Calculated properties

Task: estimate the HSE06 result for a vacancy of S beside a vacancy of S in the same plane in free-standing monolayer SnS (puckered) (remark: an unsure charge correction; a charge is only barely stable; such values missed their lab check).
Answer: trap level E$_t$ − E$_v$ (-/2-) 1.75 eV, trap depth E$_c$ − E$_t$ (-/2-) 0.49 eV and (-1/-2) charge transition level relative to the vacuum level -3.46 eV